Computed values

At the PBEsol+U+SOC level, uranous-uranic oxide (U$_{3}$O$_{8}$) (P$\bar{6}$2m, #189) shows a net moment of 0.10 μB per atom.
At the DFT-PBEsol level, TiRhCoGe (R3m) (-0.8% biaxial strain in the (0001) plane) shows a net moment of 0.00 μB per atom.
At the DFT-r2SCAN level, Mn3Cu (Pmmn) (remark: doubtful) shows a net moment of 0.76 μB per atom.
According to DFT-r2SCAN, FeMnO$_{10}$V$_{3}$ (C2/m, #12) has a net moment of 0.00 μB per atom.